{"compound": "rock-salt TaC", "method": "LDA", "remark": "without LO-TO splitting", "highest-frequency Γ mode without LO–TO splitting [cm^-1]": 572}